DFT results

Formula	Space group	Method	Remark	Result
Zr2CS MAX phase	P63/mmc	r2SCAN	-	% change in a per 1% change in cell volume 0.35; linear strain along c (%) per 1% increase in volume 0.30
BaIrO3	C2/c	r2SCAN	-	% change in a per 1% change in cell volume 0.40; percent change in lattice parameter b per 1% change in volume 0.28; linear strain along c (%) per 1% increase in volume 0.33
CrBO3	R-3c	r²SCAN+U	-	% change in a per 1% change in cell volume 0.23; linear strain along c (%) per 1% increase in volume 0.54
monoclinic Cr<sub>2</sub>CoSe<sub>4</sub>	C2/m	r2SCAN	-	% change in a per 1% change in cell volume 0.44; percent change in lattice parameter b per 1% change in volume 0.29; linear strain along c (%) per 1% increase in volume 0.32
CaC2-III	C2/m	r2SCAN	-	% change in a per 1% change in cell volume 0.28; percent change in lattice parameter b per 1% change in volume 0.40; linear strain along c (%) per 1% increase in volume 0.32
orthorhombic Zn<sub>2</sub>Ca	Imma	r2SCAN	-	% change in a per 1% change in cell volume 0.26; percent change in lattice parameter b per 1% change in volume 0.34; linear strain along c (%) per 1% increase in volume 0.40
Mo5As4	I4/m	r2SCAN	-	% change in a per 1% change in cell volume 0.31; linear strain along c (%) per 1% increase in volume 0.38
CaLu2O4	Cmcm	r2SCAN	-	% change in a per 1% change in cell volume 0.32; percent change in lattice parameter b per 1% change in volume 0.28; linear strain along c (%) per 1% increase in volume 0.40
Bi4GeSe7	P-3m1	r²SCAN+rVV10	-	% change in a per 1% change in cell volume 0.17; linear strain along c (%) per 1% increase in volume 0.65
orthorhombic GaCr<sub>2</sub>V	Ama2	r2SCAN	-	% change in a per 1% change in cell volume 0.32; percent change in lattice parameter b per 1% change in volume 0.34; linear strain along c (%) per 1% increase in volume 0.33
Co(VO)2(PO4)2·4H2O	P-1	r²SCAN+U	-	% change in a per 1% change in cell volume 0.28; percent change in lattice parameter b per 1% change in volume 0.28; linear strain along c (%) per 1% increase in volume 0.41
rhombohedral RhScSr<sub>3</sub>O<sub>6</sub>	R-3c	r2SCAN	-	% change in a per 1% change in cell volume 0.36; linear strain along c (%) per 1% increase in volume 0.27
tetragonal ordered ZnSn<sub>0.5</sub>Si<sub>0.5</sub>As<sub>2</sub>	I-4	r2SCAN	-	% change in a per 1% change in cell volume 0.34; linear strain along c (%) per 1% increase in volume 0.32
monoclinic zirconium tritelluride (ZrTe<sub>3</sub>)	P2<sub>1</sub>/m	r²SCAN+rVV10	-	% change in a per 1% change in cell volume 0.20; percent change in lattice parameter b per 1% change in volume 0.26; linear strain along c (%) per 1% increase in volume 0.51
monoclinic MoGa<sub>2</sub>InO<sub>6</sub>	C2/c	r²SCAN+U	-	% change in a per 1% change in cell volume 0.45; percent change in lattice parameter b per 1% change in volume 0.31; linear strain along c (%) per 1% increase in volume 0.25
YScO3	Ibca	r2SCAN	-	% change in a per 1% change in cell volume 0.36; percent change in lattice parameter b per 1% change in volume 0.32; linear strain along c (%) per 1% increase in volume 0.32
monoclinic pentavanadium octasulfide (V<sub>5</sub>S<sub>8</sub>)	C2/m	r2SCAN	-	% change in a per 1% change in cell volume 0.42; percent change in lattice parameter b per 1% change in volume 0.30; linear strain along c (%) per 1% increase in volume 0.35
rhombohedral TaLa<sub>6</sub>O<sub>12</sub>	R-3	r2SCAN	In frozen waves, with the same functional and other k-points, the mode nearest to the one at 70 cm⁻¹ lies at 86, so that frequency is doubtful	% change in a per 1% change in cell volume 0.33; linear strain along c (%) per 1% increase in volume 0.33
orthorhombic AlTl<sub>2</sub>F<sub>5</sub>	Cmcm	r2SCAN	-	% change in a per 1% change in cell volume 0.48; percent change in lattice parameter b per 1% change in volume 0.49; linear strain along c (%) per 1% increase in volume 0.03
tetragonal Pt<sub>3</sub>Sb	I4/mmm	r2SCAN	-	% change in a per 1% change in cell volume 0.23; linear strain along c (%) per 1% increase in volume 0.55
rhombohedral Al<sub>10</sub>MgO<sub>16</sub>	R3m	r2SCAN	-	% change in a per 1% change in cell volume 0.31; linear strain along c (%) per 1% increase in volume 0.37
hexagonal Ta<sub>2</sub>Ba<sub>4</sub>O<sub>9</sub>	P6<sub>3</sub>/m	r2SCAN	-	% change in a per 1% change in cell volume 0.25; linear strain along c (%) per 1% increase in volume 0.50
TiMoC2	R3m	r2SCAN	-	% change in a per 1% change in cell volume 0.36; linear strain along c (%) per 1% increase in volume 0.28
Ba2TmCu3O6	P4/mmm	r2SCAN	-	% change in a per 1% change in cell volume 0.17; linear strain along c (%) per 1% increase in volume 0.66
Sr2SiS4	P21/m	r2SCAN	-	% change in a per 1% change in cell volume 0.36; percent change in lattice parameter b per 1% change in volume 0.38; linear strain along c (%) per 1% increase in volume 0.22
MoP	I41md	r2SCAN	-	% change in a per 1% change in cell volume 0.29; linear strain along c (%) per 1% increase in volume 0.43
hexagonal TlZnLa	P6<sub>3</sub>/mmc	r2SCAN	-	% change in a per 1% change in cell volume 0.21; linear strain along c (%) per 1% increase in volume 0.58
AgMgGaSe3	Cm	r²SCAN+rVV10	-	% change in a per 1% change in cell volume 0.34; percent change in lattice parameter b per 1% change in volume 0.41; linear strain along c (%) per 1% increase in volume 0.26
hexagonal zinc monosulfide	-	r2SCAN	-	% change in a per 1% change in cell volume 0.34; linear strain along c (%) per 1% increase in volume 0.32
monoclinic yttrium dicarbide (YC<sub>2</sub>)	C2/m	r2SCAN	-	% change in a per 1% change in cell volume 0.38; percent change in lattice parameter b per 1% change in volume 0.35; linear strain along c (%) per 1% increase in volume 0.27
orthorhombic RhTiSi	Pnma	r2SCAN	-	% change in a per 1% change in cell volume 0.40; percent change in lattice parameter b per 1% change in volume 0.33; linear strain along c (%) per 1% increase in volume 0.27
alpha-WNbLiO<sub>6</sub>	-	r2SCAN	-	% change in a per 1% change in cell volume 0.22; linear strain along c (%) per 1% increase in volume 0.56